When e + CHF2CHF → H + CHF2CF+ + 2e (dissociative ionization, gas phase) (parent molecule: 1,2,2-trifluoroethyl radical) is calculated with r2SCAN-D4//ωB97X-D3(BJ) (remark: not checked against measurements), the thermochemical threshold E_th(0 K) is 14.02 eV.